formula, symmetry, case, theory, remark, result
Ba₂Sr₂Zn, -, "slab model of the (001) surface, around 13 Å in thickness, indices relative to the ordered structure's axes", DFT (PBEsol), -, unit cell dimension a 4.096 Å; average nearest-neighbor distance 3.704 Å; thickness d from the bottommost to the topmost atom 10.13 Å
CoNi₅Cu₄, P4/mmm, "(110) face, film thickness 7.0 Å", WC, doubtful: it includes the strain energy of another functional's geometry, surface energy γ 2.69 J m-2
In₅Ga₃As₈, R3, "substitutional Hg on the Ga site, sublattice concentration 1/6", HSE06 hybrid DFT, -, theoretical HOMO-LUMO gap 0.000 eV
SrNbIr, P4/nmm, "(100) face, film thickness 9.1 Å", DFT-LDA, doubtful: it includes the strain energy of another functional's geometry, surface energy γ 1.71 J m-2
KNa₂Sb, -, "slab model of the (110) surface, thickness ~8 Å, In replacing the outermost Na atoms", r2SCAN meta-GGA, -, vacuum work function 2.63 eV
c-BAs, -, "substitutional Au on the B site, sublattice concentration 1/27", BEEF-vdW, doubtful, net spin magnetic moment per cell 0.273 μ_B; largest atomic spin magnetic moment 0.041 μ_B
Sc₃RuCoGa₄, P6̄, -, DFT-LDA, -, N(E) within ~0.4 eV of EF 0.582 states/eV per atom
Zr₂Pd₉Al, P4/mmm, "substitutional Hf on the Zr site, sublattice concentration 1/4", HSE06 hybrid DFT, -, ΔE_sub -0.15 eV